clean Si(001)-2×1, calculated in a cell of four dimers, neutral Te atom on Si's site, 1.18 nm² cell by HSE06-D3(BJ)//r²SCAN+rVV10 (remark: r2SCAN+rVV10 missed its lab check; its electronic state is in doubt) => E(layer 2) − E(layer 9) -1.57 eV, segregation energy to the 3rd atomic layer from the 9th, between the dimer rows (negative = energetically favored) -0.69 eV, layer-9-to-layer-4 segregation energy, inter-row position, negative values favour segregation -0.56 eV, segregation energy from layer 9 to layer 6, negative if favorable -0.29 eV
clean Si(001)-2×1, with its top layer of Ge, neutral Sb atom on Si's site, 2.36 nm² cell by RPBE//r²SCAN+rVV10 (remark: r2SCAN+rVV10 missed its lab check; may include the trapping of the dopant's carrier; the reference's carrier lies at the surface, so it depends on that one's depth) => E(layer 2) − E(layer 9) -0.74 eV